Calculated properties

Formula	Space group	Functional	Result
Sc4GaSbO	#63	r²SCAN	magnetic moment 0.20 μB/atom
Sc7Si2Te2	Imm2	r²SCAN	magnetic moment 0.00 μB/atom
ScCr2Al4	#139	r²SCAN	shortest Cr–Cr distance 2.55 Å; shortest Al–Al distance 2.61 Å; first-neighbor distance r(Sc–Al) 2.85 Å
SrTi(BO3)2	#148	r²SCAN	electron band mass 4.00 m₀